r2SCAN predicts that Hf2ZrCu4Ge4 (Immm) has a volume of 15.5 Å³/atom. r2SCAN+rVV10 gives RbCuHfTe2Se (Cmcm) a volume of 27.7 Å³/atom. r2SCAN gives AcPaMoO6 (Pc) a volume of 13.3 Å³/atom. r2SCAN gives Sc4Rh (I4/m) a volume of 21.6 Å³/atom. r2SCAN predicts that IrZnIn (Imma) has a volume of 19.2 Å³/atom. r2SCAN predicts that Cs2Au3H6 (C2/m) has a volume of 21.0 Å³/atom. r2SCAN gives YAu5Al2 (Immm) a volume of 19.1 Å³/atom. r2SCAN gives genthelvite (Zn4Be3Si3O12S) a volume of 11.6 Å³/atom. r2SCAN gives Mg5Rh4Pt (P4/mmm) a volume of 14.9 Å³/atom. r2SCAN gives CaMg3Cu2 (P6/mmm) a volume of 20.6 Å³/atom. r2SCAN+rVV10 predicts that K2U2Se5 (Cmce) has a volume of 27.7 Å³/atom. r2SCAN predicts that Mg2ZrIn4 (I4/mmm) has a volume of 24.1 Å³/atom. r2SCAN predicts that HfTiMnFe (F-43m) has a volume of 15.7 Å³/atom. r2SCAN+rVV10 gives Zn2AsAt (I-42d) a volume of 27.9 Å³/atom. r2SCAN predicts that Ga5Al6 (C2/m) has a volume of 17.3 Å³/atom. r2SCAN predicts that Zr3Ni2PtAl3 (P-62m) has a volume of 16.5 Å³/atom. r2SCAN predicts that NbFe4Al3 (P4/mmm) has a volume of 13.0 Å³/atom. r2SCAN gives Pr2GaSbO7 (Imma) a volume of 13.1 Å³/atom. r2SCAN+U predicts that Ra2Cu(PO4)2 (C2/m) has a volume of 17.0 Å³/atom. r2SCAN gives Y16Mg3Rh4Al (R3m) a volume of 26.9 Å³/atom. r2SCAN gives YNiGaAl3 (Cmcm) a volume of 17.0 Å³/atom. r2SCAN gives Y2MgAl (P4/mmm) a volume of 25.2 Å³/atom. r2SCAN+U gives CsBaUCl6 (P-31c) a volume of 41.4 Å³/atom. r2SCAN predicts that Ta2Nb (P-3m1) has a volume of 18.0 Å³/atom.